Computed values

- O_i defect in amorphous In-Ga-Zn oxide, cation ratio In:Ga:Zn = 1:2:1, site that forms a peroxide in charge state 0, with one O bonded to Ga at 1.91 and 2.11 Å and the other to Ga at 1.95 Å and Zn at 2.03 Å: HSE (remark: a learned potential made the glass; not checked against measurements, and a related check on crystals missed; a single hole may be bound too weakly; one site in one model; includes a lasting rearrangement of the glass) transition level below conduction band (0/-1) 0.36 eV, transition level below conduction band (-1/-2) 1.47 eV, transition level above valence band (0/-1) 2.31 eV, transition level above valence band (-1/-2) 1.21 eV
- aqueous equilibrium [LaF5(H2O)]²⁻ ⇌ [LaF5(OH)]³⁻ + H⁺: r2SCAN-D4/SMD//B3LYP-D4 with 12 explicit outer waters (remark: the same calculation in ωB97M-V/SMD missed its lab check; the method's mean absolute error on like measurements is 2.6 log units) pKa at 25 °C 10.9
- B substituting for Si at the Σ9 (221)[1-10] symmetric tilt grain boundary in fluorite CoSi2, replacing silicon 2.0 Å from the grain-boundary plane, one solute atom for every 1.27 nm²: r²SCAN (remark: not checked against measurements) segregation energy from a substitutional site in bulk CoSi2 (negative if bound) -1.17 eV
- alpha-quartz SiO2 in P3221, Mg on Si's site next to interstitial F, charge -2, spin 1/2, about C1 symmetry, nucleus: F with 1 Si at 1.77 Å and 1 Mg at 2.09 Å, part of the defect, 2.09 Å from the atom with the most spin: PBEsol on HSE06 geometries (remark: in a test radical the isotropic part was over 25% off the all-electron value) isotropic ¹⁹F hyperfine coupling a 119 MHz, axial ¹⁹F hyperfine coupling b (A∥ = a + 2b) 278 MHz
- the gas-phase dissociation TiCl(OH)2⁻ → TiCl(OH)⁻ + OH: ωB97M-V//ωB97X-D3(BJ) (remark: not checked against measurements; a ground state's spin is unsure) dissociation energy at 0 K 4.74 eV
- reaction Rh(EtCp)(chd)(g) + 9/2 CH3CH(CH3)OH(g) → Rh(s) + 9/2 CH3C(CH3)O(g) + 13/2 C2H4(g), chd: 1,3-cyclohexadiene: rev-vdW-DF2 (remark: this method missed its lab check, putting depositions too far uphill) electronic reaction energy 4.89 eV, reaction free energy with each gas at 1 bar (200 °C) -0.64 eV, reaction free energy with each gas at 1 bar (300 °C) -1.65 eV, reaction free energy with each gas at 1 bar (400 °C) -2.66 eV
- zinc-blende AsGa, Li at an interstitial site (Li_i), most stable configuration of each charge state: r²SCAN isotropic principal value of the elastic dipole (positive if it expands the crystal) (charge +1, Fermi level at the valence band top) 4.3 eV
- gas-phase reaction PBr3 + NH3 → PBr2(NH2) + HBr: CCSD(T)//PBE0-D3(BJ) (remark: not checked against measurements; the barrier from the reactants' complex may be much higher) activation enthalpy at 298 K (one step, from separated reactants) 27.8 kJ/mol
- amorphous InGaZnO4, defect-free, quenched sample 5: HSE06 ΔSCF on r2SCAN geometries (remark: such values missed their lab check; a learned potential made the glass) change in the mean binding-energy difference O 1s less In 3d (relative to crystalline In2O3) 0.07 eV, change in the mean binding-energy difference O 1s less Ga 2p (relative to crystalline β-Ga2O3) -0.19 eV, change in the mean binding-energy difference O 1s less Zn 2p (relative to crystalline ZnO) -0.27 eV
- gaseous ReBr4⁺, triplet, cation of: rhenium tetrabromide: ωB97X-D3(BJ) Hirshfeld charge on the Re atom 0.43 e, Hirshfeld charge on each Br atom 0.14 e, Hirshfeld spin population on the Re atom 1.32, Hirshfeld spin population on each Br atom 0.17
- free-standing (011) slab of monoclinic (P21/c) HfO2 with 8 cation layers, 2 F in place of one O, substitution density 2 per 37 Å² on each surface: r2SCAN+rVV10 (remark: the same calculation in HSE06 missed its lab check; the k-mesh can miss a band edge) ionisation energy (from the bulk band edge, mean of both faces) 9.76 eV
- gaseous [WBr5]2: PBE0-D3(BJ) (remark: a ground state's spin is unsure) shortest W-Br distance (centre to ligand) 2.415 Å, longest W-Br distance (centre to ligand) 2.664 Å, intrinsic atomic orbital charge on the central W 1.01 e, Bader charge on the central W 2.00 e, distance between the two central atoms 3.995 Å